First-principles data

harmonic transition-state theory on optB88-vdW//rev-vdW-DF2 gives cyclo[CH$_2$CH$_2$CHCHCH]* → CpH* + H* on Al-terminated NiAl(100) (remark: the same calculation in rev-vdW-DF2 missed its lab check on barriers; the barrier may be too low, as DFT didn't follow the whole path) a log10 of the forward rate coefficient in s⁻¹ at 200 °C of 5.5, a log10 of the forward rate coefficient in s⁻¹ at 300 °C of 6.9, a log10 of the forward rate coefficient in s⁻¹ at 400 °C of 7.9 and a log₁₀(k_−1/s⁻¹), reverse step, per site with θ = 1 for each reacting adsorbate, T = 300 °C of 1.8.
harmonic transition-state theory on optB88-vdW//rev-vdW-DF2 predicts that RhF$_6$(ads) → RhF$_5$(ads) + F(ads) on Rh(111) at a Zn precoverage of 15.9 nm⁻² (supercell area of 1.01 nm²) (remark: the same calculation in rev-vdW-DF2 missed its lab check on clean surfaces' barriers; it may split as it lands; may be too fast, as any rise to the separated fragments isn't counted; further bonds break past the saddle) has a log10 of the forward rate coefficient in s⁻¹ at 200 °C of 11.1, a log10 of the forward rate coefficient in s⁻¹ at 300 °C of 11.5 and a log10 of the forward rate coefficient in s⁻¹ at 400 °C of 11.8.
harmonic transition-state theory on r²SCAN+rVV10//rev-vdW-DF2 gives the decomposition of surface-bound CH$_3$CH$_2$OH to surface-bound CH$_3$CHOH and H on Ru(0001) with 5.9 coadsorbed CH$_3$ per nm² (supercell area of 1.02 nm²) (remark: the same calculation in rev-vdW-DF2 missed its lab check on clean surfaces' barriers) a log10 of the forward rate coefficient in s⁻¹ at 200 °C of 5.1, a log10 of the forward rate coefficient in s⁻¹ at 300 °C of 6.3, a log10 of the forward rate coefficient in s⁻¹ at 400 °C of 7.2, a log₁₀(k_−1/s⁻¹), reverse step, per site with θ = 1 for each reacting adsorbate, T = 300 °C of 5.9 and a decadic logarithm of the reactive sticking coefficient at 300 °C in the absence of blocking by the layer of -5.8.
harmonic transition-state theory on RPBE//rev-vdW-DF2 gives the reaction Ni(CH2CHCH)(Cp)* → Ni(Cp)* + CH2CHCH* on Ni/Si-terminated NiSi(010) (axes b < a < c) (remark: an adsorbate's ring lies on the surface, and has nearly left its metal) a log10 of the forward rate coefficient in s⁻¹ at 200 °C of 7.9, a log10 of the forward rate coefficient in s⁻¹ at 300 °C of 8.8 and a log10 of the forward rate coefficient in s⁻¹ at 400 °C of 9.5.
harmonic transition-state theory on rev-vdW-DF2 gives SiH$_3$Cl(ads) → SiH$_3$(ads) + Cl(ads) on Ni-terminated δ-Ni$_2$Si(100) (axes b < a < c), Si-precovered at 13.4 nm⁻² (supercell area of 1.05 nm²) (remark: this method missed its lab check on clean surfaces' barriers) a log10 of the forward rate coefficient in s⁻¹ at 200 °C of 6.4, a log10 of the forward rate coefficient in s⁻¹ at 300 °C of 7.4, a log10 of the forward rate coefficient in s⁻¹ at 400 °C of 8.0 and a log10 of the reactive sticking coefficient at 300 °C of -4.4.
harmonic transition-state theory on rev-vdW-DF2 gives the reaction TaI5* → TaI4* + I* on Si-terminated TaSi2(10-12) precovered with 13.8 H per nm² (1.53 nm² cell) (remark: this method missed its lab check on clean surfaces' barriers; the surface itself rearranges; the layer rearranges into a higher form than its reference, and a lower one may exist; may be too fast, as any rise to the separated fragments isn't counted) a log10 of the forward rate coefficient in s⁻¹ at 200 °C of 2.4, a log10 of the forward rate coefficient in s⁻¹ at 300 °C of 4.1, a log10 of the forward rate coefficient in s⁻¹ at 400 °C of 5.2 and a decadic logarithm of the reactive sticking coefficient at 300 °C in the absence of blocking by the layer of -2.9.
harmonic transition-state theory on optB88-vdW//rev-vdW-DF2 predicts that the reaction TiCpCl3* → TiCpCl2* + Cl* on Si/Ti-terminated C54-TiSi2(131) (axes a < b < c) (remark: the same calculation in rev-vdW-DF2 missed its lab check on barriers; the barrier may be too low, as DFT didn't follow the whole path; it probably has a faster way to split) has a log10 of the forward rate coefficient in s⁻¹ at 200 °C of 12.0, a log10 of the forward rate coefficient in s⁻¹ at 300 °C of 12.0, a log10 of the forward rate coefficient in s⁻¹ at 400 °C of 12.1, a log₁₀(k_−1/s⁻¹), reverse step, per site with θ = 1 for each reacting adsorbate, T = 300 °C of -1.5 and a log10 of the reactive sticking coefficient at 300 °C of 0.0.
harmonic transition-state theory on r²SCAN+rVV10//rev-vdW-DF2 gives the step from cyclo[CCHCHCHCH]* and O* (initial state) to cyclo[CCCHCHCH]* and OH* (final state) on the Ir(100) facet (remark: the same calculation in rev-vdW-DF2 missed its lab check on barriers) a common logarithm of the rate constant of the forward reaction in s⁻¹ per site, at 200 °C and unit coverages of 2.8, a common logarithm of the rate constant of the forward reaction in s⁻¹ per site, at 300 °C and unit coverages of 4.5, a common logarithm of the rate constant of the forward reaction in s⁻¹ per site, at 400 °C and unit coverages of 5.7 and a log₁₀(k_−1/s⁻¹), reverse step, per site with θ = 1 for each reacting adsorbate, T = 300 °C of 2.9.
harmonic transition-state theory on r²SCAN+rVV10//rev-vdW-DF2 gives the reaction Mo((CH3)3CN)(N(CH3)2)2* → Mo(N(CH3)2)2* + (CH3)3CN* on Si-terminated Mo5Si3(110) (remark: the same calculation in rev-vdW-DF2 missed its lab check on barriers; no saddle was found on the path) a log10 of the forward rate coefficient in s⁻¹ at 200 °C of 8.8, a log10 of the forward rate coefficient in s⁻¹ at 300 °C of 9.7, a log10 of the forward rate coefficient in s⁻¹ at 400 °C of 10.3 and a log₁₀(k_−1/s⁻¹), reverse step, per site with θ = 1 for each reacting adsorbate, T = 300 °C of 0.1.
harmonic transition-state theory on r²SCAN+rVV10//rev-vdW-DF2 gives the reaction SiH2OCH(CH3)2* → CH3CH(CH3)O* + SiH2* on Si/Ti-terminated Ti5Si3(0001) (remark: the same calculation in rev-vdW-DF2 missed its lab check on barriers; run without spin, with rev-vdW-DF2's change with spin added; the program warned about an electronic state; the barrier may be too low, as DFT didn't follow the whole path) a log10 of the forward rate coefficient in s⁻¹ at 200 °C of 7.0, a log10 of the forward rate coefficient in s⁻¹ at 300 °C of 8.1, a log10 of the forward rate coefficient in s⁻¹ at 400 °C of 8.9 and a log₁₀(k_−1/s⁻¹), reverse step, per site with θ = 1 for each reacting adsorbate, T = 300 °C of -0.3.
harmonic transition-state theory on RPBE//rev-vdW-DF2 gives the loss of one F atom from adsorbed OCFO to the Cu(111) surface, leaving CO$_2$* and F* a log10 of the forward rate coefficient in s⁻¹ at 200 °C of 8.4, a log10 of the forward rate coefficient in s⁻¹ at 300 °C of 9.4, a log10 of the forward rate coefficient in s⁻¹ at 400 °C of 10.0 and a log₁₀(k_−1/s⁻¹), reverse step, per site with θ = 1 for each reacting adsorbate, T = 300 °C of 3.2.
harmonic transition-state theory on r²SCAN+rVV10//rev-vdW-DF2 gives the reaction MoH2Cp2* → MoH2(cyclo[CCHCHCHCH])(Cp)* + H* on Si-terminated tetragonal MoSi2(112) precovered with 7.3 H per nm² (supercell area of 1.65 nm²) (remark: the same calculation in rev-vdW-DF2 missed its lab check on clean surfaces' barriers; the surface itself rearranges; may be too fast, as any rise to the separated fragments isn't counted) a log10 of the forward rate coefficient in s⁻¹ at 200 °C of 0.7, a log10 of the forward rate coefficient in s⁻¹ at 300 °C of 2.7 and a log10 of the forward rate coefficient in s⁻¹ at 400 °C of 4.1.
harmonic transition-state theory on optB88-vdW//rev-vdW-DF2 predicts that the reaction CH3C(CH3)N* → CH3C(CH2)N* + H* on Al/Cu-terminated θ-CuAl2(101) (remark: the same calculation in rev-vdW-DF2 missed its lab check on barriers) has a log10 of the forward rate coefficient in s⁻¹ at 200 °C of 3.9, a log10 of the forward rate coefficient in s⁻¹ at 300 °C of 5.3, a log10 of the forward rate coefficient in s⁻¹ at 400 °C of 6.3 and a log₁₀(k_−1/s⁻¹), reverse step, per site with θ = 1 for each reacting adsorbate, T = 300 °C of 8.5.
harmonic transition-state theory on RPBE//rev-vdW-DF2 predicts that the reaction Al(CH3CH(CH2)CH3)3* → Al(CH3CH(CH2)CH3)2* + CH3CH(CH2)CH3* on Al/Sc-terminated Al3Sc(111) precovered with 2.0 Me-amd per nm² (2.03 nm² cell, Me-amd: N,N'-dimethylacetamidinate) (remark: the layer rearranges into a higher form than its reference, and a lower one may exist; may be too fast, as any rise to the separated fragments isn't counted; the reactant is unbound in this method, so this means little) has a log10 of the forward rate coefficient in s⁻¹ at 200 °C of 2.6, a log10 of the forward rate coefficient in s⁻¹ at 300 °C of 4.2 and a log10 of the forward rate coefficient in s⁻¹ at 400 °C of 5.3.
harmonic transition-state theory on rev-vdW-DF2 predicts that the reaction Co(CH2CHCH2)(CO)3* → Co(CO)3* + CH2CHCH2* on Si-terminated CoSi2(111) precovered with 8.1 H per nm² (1.49 nm² cell) (remark: this method missed its lab check on clean surfaces' barriers; the layer has a lower arrangement that the search missed; a lower path may have been missed; may be too fast, as any rise to the separated fragments isn't counted) has a log10 of the forward rate coefficient in s⁻¹ at 200 °C of 8.5, a log10 of the forward rate coefficient in s⁻¹ at 300 °C of 9.5 and a log10 of the forward rate coefficient in s⁻¹ at 400 °C of 10.2.
harmonic transition-state theory on r²SCAN+rVV10//rev-vdW-DF2 predicts that the reaction Hf(N(CH3)2)3(Cp)* + H* → Hf(N(CH3)2)3* + CpH* on Hf/N-terminated HfN(100) (remark: the same calculation in rev-vdW-DF2 missed its lab check on barriers; the path may rise further; only an estimate, as no saddle converged) has a common logarithm of the rate constant of the forward reaction in s⁻¹ per site, at 200 °C and unit coverages of -17.4, a common logarithm of the rate constant of the forward reaction in s⁻¹ per site, at 300 °C and unit coverages of -12.4, a common logarithm of the rate constant of the forward reaction in s⁻¹ per site, at 400 °C and unit coverages of -8.9 and a log₁₀(k_−1/s⁻¹), reverse step, per site with θ = 1 for each reacting adsorbate, T = 300 °C of -17.2.